Calculated properties

polar orthorhombic (Pca21) ZrO2 with Si on 3.12% of the cation sites and Sn on 3.12% of the cation sites, stress-free, one quasi-random Zr30SiSnO64 cell; r2SCAN+rVV10; effective coordination number of Si: 4.9; mean bond length of Si: 1.783 Å; effective coordination number of Zr: 6.5; mean bond length of Zr: 2.137 Å; effective coordination number of Sn: 6.1; mean bond length of Sn: 2.085 Å
SiC (P63mc), C vacancy at the Si core of the basal 90° Shockley partial, 4H polytype, Burgers vector 1/3⟨1-100⟩, line along ⟨11-20⟩, glide plane (0001), core structure: glide set, with the single-period reconstruction, one defect per 12.3 Å of line; r²SCAN (remark: this method missed its lab check in Si; may include the metastable core's own relaxation); binding energy to the dislocation (positive if they attract, Fermi level at mid-gap, charge 0 at the core and +2 in the bulk): 2.87 eV; binding energy to the dislocation (positive if they attract, charge +2): 1.72 eV; binding energy to the dislocation (positive if they attract, charge +1): 2.33 eV; binding energy to the dislocation (positive if they attract, charge 0): 2.93 eV; binding energy to the dislocation (positive if they attract, charge -1): 3.31 eV
moly disilicide (MoSi$_{2}$) (I4/mmm), Os diffusing by the vacancy mechanism, on Mo's site, paired with a vacancy of Mo; PBEsol on r2SCAN geometries (remark: not checked against measurements; may not be converged with the cell's size); solute-vacancy binding energy (positive if they attract): 0.26 eV
Ge atom occupying an W site in amorphous Ni$_{55}$W$_{45}$, mean over sites; r²SCAN (remark: not checked against measurements; a learned potential made the glass; only 1 site gave a value); substitution energy (against bulk Ge and bulk W): -0.09 eV
polar orthorhombic (Pca21) HfO2 with S on 1.56% of the anion sites, stress-free, Hf32O63S cell, uniform polarization reversal with the polar and spacer layers swapping roles; r2SCAN+rVV10; mean travel of the anions relative to the cations: 0.574 Å; effective charge of an anion over its travel: -1.94 e
amorphous InZnO_x (In/Zn = 1/1), O atom (bonded to 2 In and 2 Zn; 3.67 Å from the defect) at an O vacancy (charge +2; the missing O was bonded to 1 In and 3 Zn; nearest metals In at 1.9 Å, Zn at 2.2 Å, Zn at 2.6 Å, Zn at 3.0 Å and Zn at 3.3 Å); HSE06 on r2SCAN geometries (remark: such values missed their lab check; a learned potential made the glass; includes a lasting rearrangement of the glass); quadrupole coupling C_Q of ¹⁷O: -3.91 MHz
zinc monoxide (ZnO), substitutional Na on the Zn site paired with substitutional Cu on the Zn site, charge 0, spin 1, about Cs symmetry, nucleus: Cu with 4 O at 1.84 to 1.93 Å, part of the defect and with the most spin; r2SCAN on HSE06 geometries (remark: not checked against measurements); quadrupole coupling eQVzz/h of ⁶³Cu: 38.9 MHz
amorphous mixed oxide of indium, gallium and zinc in the atomic proportions 10:1:1, In atom (bonded to 5 O; 3.78 Å from the defect) at an O vacancy (charge 0; the missing O was bonded to 4 In; nearest metals In at 1.5 Å, In at 1.9 Å, In at 2.4 Å, In at 2.6 Å and In at 3.7 Å); LAK on r2SCAN geometries (remark: such values missed their lab check, which had only other elements; a learned potential made the glass; includes a lasting rearrangement of the glass); quadrupole coupling C_Q of ¹¹⁵In: 150 MHz
wurtzite GaN (P63mc), interstitial Ta, net spin 0 μB at charge +5 and 1 μB at charge +4; HSE (remark: the same atoms are lower as another defect; an unsure charge correction; such values missed their lab check); emission width at 0 K (electron capture at charge +5): 0.41 eV
adsorbate-free β-Ga$_{2}$O$_{3}$(010), surface O atom (bonded to Ga, and to Si of the adsorbate; 1.1 Å above the adsorbate-free surface's top heavy atom) beside reacted SiCl4 (split into Cl2Si (on O) and 2 × Cl (on Ga)), coverage 0.73 per nm²; r2SCAN+rVV10 (remark: the surface is metastable, as it has a lower form; other products may be lower); bond length O-Ga: 1.83 Å; bond length O-Si (to the adsorbate): 1.59 Å
amorphous mixed oxide of indium, gallium and zinc in the atomic proportions 2:1:1, Ga atom (neighbours O at 1.86, 1.91, 1.96 and 1.97 Å; H at 1.79 Å; nearest metal Zn at 2.88 Å; 1.7 Å from the defect) at an O vacancy holding two H (charge +2; as one H on metal and a hydroxyl; the missing O was bonded to 1 In, 2 Ga and 1 Zn; nearest metals Ga at 1.7 Å, Zn at 2.0 Å, In at 2.2 Å, Ga at 2.9 Å and In at 3.8 Å); HSE06 on r2SCAN geometries (remark: such values missed their lab check; a learned potential made the glass); quadrupole coupling C_Q of ⁷¹Ga: 29.1 MHz; field-gradient asymmetry η: 0.06
AlN(10-10), with one NH2 on each top Al and one H on each top N, band of the wag of NH2 bonded to Al (the lower in wavenumber of 2 such; one mode per cell) at the reacting site after the step N-H* + HfCl4 → N-HfCl3* + HCl, 0.9 nm² cell; GGA-PBEsol (remark: not checked against measurements; the product may have lower forms; less sure, as it couples to atoms that were held); infrared intensity (per cell, field normal to the surface): 2.0 km/mol